First-principles data

crystal & space group & system & theory & remark & result \\
\hline
GaAl2P3 & Imm2 & temperature: 300, grain: 20, mass of: Ga, mass: 27.0 & Boltzmann equation in r2SCAN, with Ga's mass set to 27 & - & mean lattice thermal conductivity in grains of 20 nm at 300 K by the Boltzmann equation in r2SCAN, with one element's mass changed 12.90 W/(m K) \\
BeCu$_2$GeS$_4$ & I$\bar{4}$2m & - & TASK & - & calculated excess of the least direct gap over the band gap in TASK 0.13 eV \\
ordered ZnTe$_{0.5}$S$_{0.5}$ & I$\bar{4}$2d & - & DD-RSH-CAM with spin-orbit coupling & - & calculated excess of the least direct gap over the band gap by DD-RSH-CAM 0.00 eV \\
InAs$_2$Te & P4/mmm & (201) surface & r2SCAN+rVV10 & perhaps lowered by a distortion & surface energy 0.1 J/m² \\
Y2SbSe & R-3m & - & DFT (r2SCAN) & - & calculated band gap 0.0 eV \\
ordered Mg$_{0.5}$Cd$_{0.5}$Se & P$\bar{4}$m2 & - & r2SCAN+rVV10 & - & net moment 0.0 μB per atom \\
Lu2WO6 & P42/mnm & - & hybrid DFT (HSE06) & - & energy of formation -3.0 eV per atom \\
W$_4$ZrO$_{12}$ & I4/mmm & - & r2SCAN+rVV10 & - & net moment 0.0 μB per atom \\